formula	space group	case	method	remark	a_iso(²⁷Al) [MHz]	axial part b of the aluminum-27 hyperfine interaction (A∥ = A_iso + 2b) [MHz]
wurtzite AlN	P63mc	O on N's site next to a vacancy of Al, charge 0, spin 1, about Cs symmetry, nucleus: Al with 4 N at 1.87 to 1.89 Å, 1.87 Å from the atom with the most spin, mean of 2 alike, the lower in isotropic coupling's size of 2 such	DD-PBE0 on HSE06 geometries	the isotropic part lacks core polarization	-13.3	0.46
alpha-Al2O3	R-3c	C on Al's site next to a vacancy of Al, charge 0, spin 1, about C1 symmetry, nucleus: Al with 6 O at 1.81 to 2.05 Å, 4.23 Å from the atom with the most spin	r²SCAN on HSE06 geometries	the ground state is unsure; the isotropic part lacks core polarization	-9.20	0.32